Relaxed structures from a DFT study of interstitial O near the interface of SiO2 on Si0.75Ge0.25(110) strained to Si

They can include metastable forms and reference structures, such as a clean host or a free molecule. Learned potentials proposed many of the starting structures, and made any amorphous part.

A periodic cell (Ge24H6O74Si128), relaxed in r2SCAN:
232
Lattice="10.8886 0 0 0 11.5491 0 -0.1192 0.8476 31.2664" pbc="T T T"
Si 1.515 4.117 0.521
Si 1.492 0.335 0.608
Si 7.936 2.167 0.617
Si 7.974 6.084 0.618
Si 2.902 2.216 0.745
Si 2.867 6.055 0.674
Si 1.462 7.913 0.66
Si 2.726 9.894 0.696
Si 6.635 0.222 0.842
Si 6.687 4.142 0.822
Si 6.722 8.043 0.836
Si 8.08 9.945 0.805
Si 9.497 2.213 2.441
Si 0.024 4.13 2.435
Si 0.009 0.316 2.497
Si 9.5 6.034 2.452
Ge 0.017 7.961 2.575
Si 9.545 9.937 2.616
Si 4.033 6.06 2.705
Si 3.992 9.917 2.683
Si 5.348 0.262 2.77
Si 4.043 2.194 2.766
Ge 5.405 4.132 2.796
Ge 5.399 8.006 2.783
Si 1.241 0.282 4.532
Si 8.163 2.204 4.452
Si 1.285 4.169 4.474
Si 8.202 6.054 4.48
Si 6.784 0.302 4.607
Ge 2.616 2.211 4.628
Si 6.857 4.139 4.645
Si 2.669 6.056 4.593
Si 1.302 7.954 4.609
Ge 2.647 9.913 4.625
Ge 8.184 9.916 4.591
Si 6.827 7.957 4.66
Si 10.851 0.256 6.498
Ge 9.465 2.18 6.469
Ge -0.021 4.161 6.479
Si 5.472 4.155 6.543
Si 4.081 6.052 6.494
Si 9.497 6.099 6.454
Si 10.862 7.991 6.545
Si 5.458 0.27 6.553
Ge 4.077 2.22 6.573
Si 5.434 7.982 6.558
Si 4.083 9.91 6.552
Si 9.511 9.902 6.567
Ge 8.123 6.075 8.411
Ge 1.345 0.279 8.458
Si 6.787 0.278 8.487
Si 2.701 2.233 8.511
Si 8.124 2.2 8.459
Si 1.332 4.118 8.466
Si 6.774 4.114 8.482
Ge 2.715 6.061 8.462
Si 1.337 8.008 8.472
Si 6.746 8.017 8.512
Si 2.738 9.887 8.491
Si 8.143 9.91 8.481
Si 4.01 2.215 10.444
Si 9.489 2.196 10.385
Si -0.018 4.1 10.395
Ge 5.414 4.138 10.446
Si 4.07 6.098 10.42
Ge 9.542 6.078 10.387
Si 0.019 8.033 10.429
Si 9.513 9.912 10.392
Si -0.033 11.83 10.425
Ge 5.404 11.828 10.45
Si 5.424 7.999 10.466
Si 4.032 9.876 10.463
Si 8.133 2.2 12.316
Si 1.309 4.119 12.339
Ge 2.671 6.08 12.346
Si 1.344 11.819 12.349
Si 2.67 2.208 12.364
Si 6.788 4.104 12.394
Ge 8.13 6.069 12.37
Si 1.302 8.038 12.415
Si 6.741 8.007 12.42
Si 2.71 9.914 12.417
Ge 8.161 9.911 12.357
Si 6.772 11.846 12.415
Si 4.053 2.196 14.26
Ge 9.514 2.232 14.254
Si 5.44 4.082 14.313
Si -0.007 4.174 14.283
Ge 4.114 6.07 14.312
Si 9.519 6.082 14.297
Si 9.473 9.891 14.344
Ge 0.01 11.797 14.336
Si 5.406 11.856 14.345
Si -0.04 7.995 14.366
Si 5.432 8.042 14.387
Si 4.035 9.932 14.392
Si 1.447 4.116 16.13
Si 2.748 2.188 16.187
Si 2.757 6.03 16.249
Ge 8.093 6.081 16.204
Si 8.008 9.978 16.17
Ge 8.216 2.216 16.29
Si 6.75 4.113 16.26
Si 1.357 11.85 16.319
Si 6.7 11.896 16.315
Ge 1.316 7.942 16.369
Si 6.7 8.044 16.383
Si 2.699 9.912 16.37
Si 9.54 5.803 18.04
Si 0.229 4.133 18.078
Si 9.19 10.284 18.121
Si 4.014 2.255 18.153
Si 9.699 2.315 18.207
Si 5.442 4.112 18.22
Si 4.061 6.008 18.201
Si -0.004 11.843 18.252
Si 5.321 11.884 18.271
Si -0.031 7.661 18.362
Si 5.305 7.976 18.357
Si 3.986 9.979 18.369
O 9.773 8.866 18.603
H 3.067 2.272 19.308
O 8.596 5.427 19.349
O 8.169 10.693 19.308
O 8.655 2.698 19.431
O 1.056 4.36 19.506
O 6.379 4.028 19.582
O 3.123 5.988 19.556
O 0.819 11.467 19.629
O 6.131 7.727 19.782
O 3.124 10.232 19.763
O 6.001 11.941 19.784
Si 7.952 4.067 19.954
Si 1.999 5.272 20.463
Si 7.191 11.108 20.496
Si 0.445 7.767 20.642
Si 1.775 10.589 20.6
O 1.137 9.176 21.056
O 1.195 6.447 21.235
H 9.969 7.809 21.197
Si 6.159 8.25 21.308
O 6.683 9.782 21.277
O 8.208 4.109 21.526
O 2.648 4.341 21.59
O 7.947 12.057 21.551
O 1.966 11.45 21.948
O 4.686 8.238 22.002
O 7.062 7.271 22.254
O 3.225 2.018 22.649
O 5.042 3.96 22.643
Si 3.456 3.613 22.752
Si 8.747 4.595 22.952
O 9.223 6.151 23.001
Si 7.72 0.853 23.109
Si 2.132 0.948 23.169
O 6.634 2.014 23.276
O 9.995 3.698 23.415
Si 8.154 7.284 23.469
O 0.779 1.72 23.623
Si 4.502 8.328 23.61
Si 6.135 3.461 23.739
O 8.492 8.868 23.681
O 9.12 1.229 23.789
O 7.081 11.132 23.832
O 7.433 4.41 23.898
O 3.266 9.274 23.994
Si 10.27 2.289 24.17
O 2.966 4.042 24.248
O 4.151 6.856 24.219
O 5.885 8.891 24.253
Si 7.29 9.679 24.448
O 2.674 11.738 24.491
H 0.396 9.125 24.794
O 0.8 9.995 24.797
O 7.848 6.858 25.027
Si 2.39 10.22 24.976
O 5.369 3.397 25.169
Si 3.867 3.838 25.59
Si 3.596 6.736 25.743
O 10.171 2.561 25.774
O 2 7.055 25.815
O 7.621 9.882 26.018
O 10.295 7.186 26.116
O 9.103 4.901 26.326
O 3.895 5.269 26.349
Si 8.822 6.492 26.271
O 3.23 2.693 26.515
O 2.843 9.999 26.521
H 6.734 12.244 26.473
O 4.39 7.859 26.579
Si 9.49 3.454 26.941
Si 0.814 7.056 26.914
Si 6.784 10.882 27.002
O 5.3 10.305 27.16
Si 4.077 9.285 27.282
O 8.148 2.812 27.598
O 8.139 7.047 27.622
O 1.369 1.304 27.794
O 0.927 5.736 27.813
Si 2.645 2.276 27.949
O 1.004 8.287 27.929
O 10.486 3.6 28.213
O 7.461 10.877 28.471
O 9.855 12.031 28.54
O 2.181 3.619 28.734
O 9.671 9.429 28.717
O 3.747 1.481 28.833
Si 0.814 4.479 28.802
O 3.868 8.903 28.844
O 7.379 4.958 28.905
O 5.943 2.833 29.049
Si 7.463 3.358 28.965
Si 7.43 6.556 28.981
Si 0.528 12.126 28.962
O 5.926 7.157 29.076
Si 0.343 9.184 29.078
O 1.099 10.617 29.137
Si 8.927 10.818 29.099
Si 4.776 8.004 29.846
Si 4.813 2.065 29.9
O 8.314 2.919 30.289
O 0.569 4.924 30.339
O 8.326 6.983 30.278
O 0.645 1.34 30.388
O 0.456 8.528 30.548
O 3.79 6.999 30.65
O 8.876 10.921 30.706
O 5.527 0.908 30.773
H 3.553 10.752 30.823
O 4.013 3.057 30.898
O 5.525 9.018 30.855
H 5.593 5.04 30.972

A periodic cell (Ge24H6O74Si128), relaxed in HSE06:
232
Lattice="10.8886 0 0 0 11.5491 0 -0.1192 0.8476 31.2664" pbc="T T T"
Si 1.504 0.327 0.64
Si 7.939 2.171 0.648
Si 1.516 4.102 0.551
Si 7.972 6.082 0.631
Si 2.868 6.048 0.676
Si 1.47 7.908 0.672
Si 2.733 9.887 0.728
Si 2.908 2.209 0.783
Si 6.688 4.141 0.847
Si 8.073 9.942 0.81
Si 6.636 0.225 0.863
Si 6.718 8.038 0.851
Si 0.006 0.305 2.514
Si 9.5 2.205 2.466
Si 0.023 4.122 2.459
Si 9.498 6.022 2.465
Ge 0.016 7.95 2.583
Si 9.544 9.927 2.621
Si 4.03 6.047 2.713
Si 3.995 9.907 2.709
Si 5.351 0.25 2.791
Si 4.052 2.182 2.794
Ge 5.408 4.125 2.822
Ge 5.397 7.994 2.801
Si 1.236 0.266 4.546
Si 8.162 2.19 4.469
Si 1.286 4.158 4.491
Si 8.204 6.039 4.49
Si 6.787 0.287 4.621
Ge 2.611 2.195 4.646
Si 2.669 6.043 4.604
Si 1.301 7.938 4.619
Ge 2.645 9.899 4.645
Ge 8.186 9.9 4.601
Si 6.862 4.126 4.668
Si 6.828 7.939 4.676
Si 10.848 0.234 6.509
Ge 9.465 2.16 6.482
Ge -0.021 4.143 6.495
Si 4.081 6.033 6.503
Si 9.497 6.081 6.458
Si 5.46 0.248 6.561
Ge 4.077 2.199 6.587
Si 5.47 4.136 6.558
Si 5.433 7.962 6.57
Si 10.862 7.971 6.554
Si 4.085 9.89 6.566
Si 9.511 9.879 6.579
Ge 8.119 6.05 8.409
Ge 1.342 0.253 8.467
Si 6.791 0.251 8.489
Si 2.699 2.207 8.523
Si 8.123 2.177 8.469
Si 1.333 4.093 8.481
Si 6.772 4.088 8.494
Ge 2.715 6.037 8.473
Si 1.336 7.985 8.479
Si 6.744 7.994 8.522
Si 2.738 9.86 8.498
Si 8.142 9.883 8.492
Si 9.486 2.171 10.392
Si -0.013 4.068 10.408
Ge 9.543 6.046 10.377
Si 4.073 6.069 10.431
Si 0.017 8.005 10.432
Si 9.506 9.88 10.407
Ge 5.401 11.796 10.441
Si 10.845 11.799 10.429
Si 4.006 2.183 10.452
Ge 5.412 4.106 10.46
Si 5.424 7.97 10.475
Si 4.03 9.842 10.465
Si 8.129 2.175 12.318
Si 1.335 11.777 12.343
Si 2.663 2.159 12.367
Si 1.319 4.081 12.35
Si 6.777 4.073 12.415
Ge 2.678 6.046 12.359
Ge 8.129 6.034 12.354
Si 1.301 7.997 12.413
Si 6.734 7.968 12.431
Si 2.703 9.877 12.411
Ge 8.151 9.875 12.379
Si 6.772 11.819 12.398
Ge 9.52 2.199 14.249
Si 4.033 2.146 14.266
Si 5.403 4.029 14.324
Si 0.004 4.135 14.293
Ge 4.095 6.038 14.349
Si 9.518 6.033 14.272
Ge 0.003 11.752 14.329
Si 5.418 11.812 14.318
Si -0.035 7.95 14.362
Si 5.431 8.01 14.401
Si 9.482 9.835 14.362
Si 4.043 9.899 14.37
Ge 8.01 5.976 16.098
Si 2.732 2.154 16.199
Si 1.409 4.09 16.185
Si 6.769 11.8 16.243
Ge 8.219 2.169 16.28
Si 6.689 4.015 16.273
Si 2.729 6.001 16.295
Si 2.723 9.9 16.345
Si 8.097 9.884 16.255
Si 1.363 11.82 16.293
Ge 1.311 7.959 16.374
Si 6.711 7.987 16.39
Si 9.272 5.697 18.039
Si 4.031 2.095 18.141
Si 0.155 4.195 18.132
Si 9.439 10.149 18.141
Si 9.683 2.3 18.212
Si 4.066 5.929 18.228
Si 5.441 11.766 18.176
Si 0.044 11.88 18.244
Si 5.386 3.972 18.262
Si 10.814 8.291 18.34
Si 4.017 9.937 18.341
Si 5.3 7.903 18.358
O 9.619 7.177 18.552
O 8.223 5.147 19.143
H 3.106 2.07 19.313
O 8.61 2.509 19.45
O 1.017 4.404 19.533
O 8.54 10.241 19.523
O 6.366 11.739 19.536
O 3.132 5.97 19.578
O 0.892 11.555 19.618
O 6.227 3.69 19.671
O 3.168 10.282 19.724
O 6.085 7.675 19.803
Si 7.812 3.826 19.953
Si 7.408 10.912 20.447
Si 1.919 5.389 20.456
Si 0.419 8.081 20.609
Si 1.866 10.71 20.6
O 1.061 6.638 21.001
H 9.964 8.114 21.213
O 1.249 9.34 21.19
Si 6.121 8.213 21.32
O 6.69 9.722 21.273
O 8.243 4.055 21.469
O 8.024 11.952 21.515
O 2.493 4.579 21.716
O 2.081 11.609 21.906
O 4.648 8.263 22.007
O 6.987 7.233 22.291
O 4.962 4.054 22.616
O 3.125 2.198 22.669
Si 3.367 3.783 22.787
Si 8.716 4.587 22.902
O 9.171 6.149 22.937
Si 7.679 0.857 23.023
O 6.575 2.027 23.064
Si 2.118 1.05 23.174
O 9.967 3.728 23.423
Si 8.12 7.274 23.462
O 0.708 1.706 23.626
Si 6.08 3.449 23.632
Si 4.472 8.372 23.613
O 8.445 8.865 23.648
O 9.027 1.298 23.766
O 7.382 4.391 23.813
O 7.035 11.163 23.79
O 3.258 9.343 23.992
Si 10.21 2.308 24.165
O 4.115 6.907 24.223
O 2.949 4.159 24.313
O 5.861 8.918 24.25
Si 7.263 9.71 24.408
O 2.694 11.824 24.475
H 0.425 9.222 24.812
O 0.823 10.091 24.825
O 7.879 6.847 25.025
Si 2.415 10.309 24.978
O 5.347 3.327 25.078
Si 3.907 3.864 25.595
O 10.126 2.557 25.771
Si 3.624 6.743 25.761
O 2.021 6.989 25.872
O 7.626 9.927 25.967
O 10.311 7.165 26.148
O 9.087 4.896 26.342
O 4.034 5.293 26.349
Si 8.832 6.487 26.285
H 6.732 0.726 26.463
O 3.258 2.741 26.538
O 2.888 10.068 26.513
O 4.388 7.895 26.578
Si 9.481 3.454 26.954
Si 0.825 7.054 26.953
Si 6.808 10.91 26.979
O 5.336 10.317 27.175
Si 4.098 9.32 27.283
O 8.154 2.818 27.64
O 8.135 7.045 27.628
O 1.4 1.325 27.819
O 0.908 5.781 27.913
O 1.025 8.324 27.913
Si 2.667 2.309 27.963
O 10.505 3.606 28.2
O 7.51 10.899 28.433
O 9.893 12.044 28.572
O 2.189 3.646 28.744
O 9.704 9.448 28.732
O 3.771 1.517 28.842
Si 0.809 4.479 28.836
O 3.89 8.923 28.842
O 7.39 4.968 28.933
Si 7.476 3.373 29.004
Si 7.431 6.564 28.993
Si 0.564 12.138 28.983
O 5.957 2.855 29.098
O 5.926 7.158 29.085
Si 0.375 9.203 29.081
Si 8.952 10.832 29.103
O 1.134 10.631 29.15
Si 4.777 8.01 29.849
Si 4.821 2.083 29.929
O 8.326 2.939 30.326
O 8.317 6.992 30.293
O 0.681 1.337 30.414
O 0.557 4.872 30.384
O 0.491 8.536 30.543
O 3.78 7.012 30.648
O 8.851 10.921 30.705
O 5.527 0.921 30.798
O 4.008 3.059 30.928
O 5.527 9.006 30.871
H 3.564 10.75 30.86
H 5.59 5.033 31.002

A periodic cell (Ge24H6O74Si128, charge +1, net moment 1 μB), relaxed in HSE06:
232
Lattice="10.8886 0 0 0 11.5491 0 -0.1192 0.8476 31.2664" pbc="T T T"
Si 1.516 4.101 0.538
Si 1.504 0.327 0.626
Si 7.939 2.169 0.636
Si 7.971 6.082 0.622
Si 2.87 6.045 0.666
Si 1.47 7.908 0.661
Si 2.733 9.885 0.716
Si 2.909 2.208 0.771
Si 6.688 4.142 0.838
Si 6.717 8.039 0.843
Si 8.073 9.943 0.8
Si 6.633 0.225 0.855
Si 0.025 4.12 2.448
Si 0.008 0.303 2.505
Si 9.499 2.205 2.456
Si 9.497 6.023 2.457
Ge 0.017 7.948 2.574
Si 9.543 9.928 2.612
Si 4.03 6.049 2.706
Si 3.991 9.908 2.7
Si 5.35 0.247 2.786
Si 4.05 2.185 2.787
Ge 5.411 4.122 2.814
Ge 5.399 7.991 2.797
Si 1.234 0.269 4.537
Si 8.164 2.186 4.457
Si 1.283 4.162 4.479
Si 8.207 6.036 4.481
Si 6.784 0.289 4.615
Ge 2.613 2.192 4.641
Si 2.672 6.04 4.596
Si 1.298 7.94 4.611
Ge 2.648 9.894 4.64
Ge 8.189 9.896 4.594
Si 6.86 4.129 4.664
Si 6.826 7.942 4.673
Si 10.852 0.227 6.504
Ge 9.462 2.164 6.474
Ge -0.018 4.136 6.488
Si 4.077 6.036 6.5
Si 9.495 6.086 6.45
Si -0.023 7.966 6.55
Si 5.462 0.244 6.558
Ge 4.074 2.202 6.583
Si 5.472 4.133 6.554
Si 5.435 7.957 6.569
Si 4.082 9.893 6.564
Si 9.508 9.881 6.575
Ge 8.125 6.043 8.405
Ge 1.337 0.258 8.466
Si 6.788 0.255 8.487
Si 2.702 2.203 8.522
Si 8.128 2.171 8.466
Si 1.329 4.098 8.478
Si 6.77 4.091 8.491
Ge 2.717 6.033 8.47
Si 1.331 7.989 8.48
Si 6.742 7.998 8.523
Si 2.738 9.856 8.498
Si 8.146 9.878 8.493
Si 9.484 2.174 10.393
Si -0.011 4.063 10.41
Ge 9.54 6.05 10.38
Si 4.07 6.073 10.432
Si 0.019 8 10.437
Si 9.502 9.883 10.412
Ge 5.404 11.791 10.444
Si 10.847 11.794 10.433
Si 4.003 2.187 10.454
Ge 5.416 4.101 10.46
Si 5.427 7.965 10.477
Si 4.024 9.847 10.468
Si 8.132 2.172 12.321
Si 1.332 11.78 12.348
Si 2.665 2.155 12.371
Si 1.317 4.084 12.354
Si 6.774 4.077 12.42
Ge 2.682 6.041 12.363
Ge 8.131 6.031 12.357
Si 1.3 7.999 12.419
Si 6.731 7.972 12.436
Si 2.705 9.873 12.419
Ge 8.152 9.873 12.385
Si 6.769 11.824 12.403
Si 4.031 2.146 14.272
Ge 9.516 2.201 14.255
Si 5.402 4.025 14.329
Si 0.004 4.133 14.298
Si 9.516 6.034 14.278
Ge 0.004 11.75 14.337
Si 5.419 11.809 14.325
Ge 4.093 6.039 14.356
Si -0.033 7.947 14.369
Si 5.433 8.007 14.409
Si 9.48 9.837 14.37
Si 4.043 9.9 14.377
Ge 8.007 5.971 16.101
Si 2.732 2.155 16.206
Si 1.407 4.092 16.191
Si 6.769 11.799 16.249
Ge 8.219 2.166 16.288
Si 6.684 4.014 16.278
Si 2.727 6 16.301
Si 8.099 9.882 16.263
Si 1.363 11.822 16.3
Ge 1.31 7.962 16.383
Si 6.713 7.986 16.398
Si 2.724 9.9 16.351
Si 9.269 5.698 18.044
Si 4.029 2.093 18.15
Si 0.154 4.198 18.142
Si 9.683 2.303 18.221
Si 4.064 5.931 18.235
Si 9.44 10.15 18.15
Si 5.441 11.764 18.185
Si 5.382 3.97 18.273
Si 0.044 11.881 18.253
Si 5.3 7.902 18.366
Si 10.812 8.289 18.351
Si 4.016 9.935 18.35
O 9.606 7.185 18.539
O 8.217 5.147 19.142
H 3.099 2.064 19.316
O 8.605 2.511 19.45
O 1.02 4.405 19.536
O 8.538 10.238 19.525
O 6.371 11.741 19.536
O 3.125 5.978 19.577
O 0.896 11.556 19.62
O 6.226 3.691 19.676
O 3.164 10.276 19.726
O 6.087 7.675 19.805
Si 7.811 3.829 19.962
Si 1.921 5.389 20.465
Si 7.409 10.912 20.455
Si 0.417 8.078 20.622
Si 1.866 10.71 20.608
O 1.058 6.635 21.009
H 9.957 8.111 21.214
O 1.244 9.341 21.193
Si 6.12 8.212 21.325
O 6.686 9.723 21.272
O 8.25 4.062 21.471
O 8.028 11.953 21.516
O 2.504 4.577 21.715
O 2.087 11.61 21.908
O 4.646 8.261 22.006
O 6.99 7.233 22.291
O 4.971 4.056 22.618
O 3.135 2.197 22.667
Si 3.376 3.781 22.79
Si 8.723 4.591 22.908
O 9.176 6.153 22.94
Si 7.685 0.859 23.026
O 6.583 2.03 23.065
Si 2.127 1.052 23.178
O 9.975 3.729 23.422
Si 8.121 7.276 23.464
O 0.718 1.709 23.625
Si 6.087 3.45 23.636
Si 4.471 8.371 23.614
O 8.445 8.867 23.648
O 9.036 1.298 23.763
O 7.389 4.392 23.817
O 7.041 11.165 23.792
O 3.254 9.339 23.992
Si 10.219 2.308 24.162
O 4.12 6.906 24.224
O 5.86 8.922 24.246
O 2.955 4.157 24.314
Si 7.264 9.712 24.409
O 2.702 11.823 24.476
H 0.421 9.23 24.795
O 0.821 10.099 24.822
O 7.876 6.848 25.026
Si 2.413 10.309 24.976
O 5.354 3.328 25.081
Si 3.913 3.865 25.596
O 10.132 2.557 25.769
Si 3.628 6.743 25.761
O 2.025 6.989 25.871
O 7.621 9.925 25.97
O 10.313 7.165 26.144
O 9.089 4.896 26.34
Si 8.834 6.487 26.281
O 4.038 5.293 26.352
H 6.733 0.728 26.463
O 3.263 2.742 26.539
O 2.883 10.066 26.513
O 4.391 7.896 26.58
Si 9.483 3.454 26.947
Si 0.827 7.054 26.946
Si 6.803 10.911 26.978
O 5.331 10.322 27.178
Si 4.096 9.321 27.279
O 8.154 2.82 27.634
O 8.14 7.044 27.627
O 1.4 1.323 27.814
O 0.909 5.781 27.91
O 1.024 8.322 27.912
Si 2.666 2.308 27.959
O 10.503 3.604 28.198
O 7.505 10.899 28.435
O 9.89 12.043 28.565
O 2.187 3.642 28.748
O 9.7 9.446 28.734
O 3.766 1.515 28.845
Si 0.808 4.478 28.827
O 3.888 8.925 28.842
O 7.389 4.968 28.943
Si 7.478 3.372 28.996
Si 7.434 6.565 28.987
Si 0.561 12.136 28.974
O 5.961 2.851 29.097
O 5.931 7.16 29.087
Si 0.372 9.201 29.075
Si 8.949 10.832 29.095
O 1.13 10.63 29.155
Si 4.777 8.01 29.84
Si 4.821 2.081 29.922
O 8.327 2.936 30.321
O 8.319 6.995 30.291
O 0.676 1.336 30.409
O 0.554 4.872 30.379
O 0.489 8.532 30.54
O 3.783 7.01 30.645
O 8.851 10.927 30.702
O 5.522 0.918 30.798
O 4.016 3.059 30.93
O 5.52 9.005 30.873
H 3.572 10.751 30.855
H 5.582 5.032 31
